Computed values

r2SCAN+D3(BJ) run on BaSr2SiO5 (Fmmm) finished: formation energy from the elements = -3.21 eV per atom
PBEsol run on La4IrZn3 (P4/mmm) finished: formation energy from the elements = -0.35 eV per atom
PBEsol run on FrK3F4 (Cmmm) finished: static k value = 9.6
vdW-DF2 run on LuCuOTe (P4/nmm) (remark: without LO-TO splitting) finished: ω_max(Γ) = 482 cm⁻¹